Calculated properties

Calculations on tetragonal CdSnAs₂ (P4̄m2) with r2SCAN yield a volume of 28 Å³/atom.
Calculations on L12 Fe₃Ni (Pm3̄m) with EAM (force field) yield a volume of 11 Å³/atom.